Simulation summary

Ga-site Be at the (111) ESF in gallium monoarsenide (GaAs) (F-43m) (charge -1) was studied in r2SCAN (VASP), where its beryllium Bader net charge at the nearest site to the fault plane equals 1.5 e, its minimum Be–As separation for the site nearest the fault plane equals 2.295 Å, its off-center displacement of Be at the site closest to the fault plane equals 0.00 Å, its Bader charge on Be in the bulk-like region far from the fault equals 1.5 e, its shortest Be–As bond length far from the fault equals 2.295 Å and its distance of the Be atom from its ideal site in the bulk-like region far from the fault equals 0.00 Å.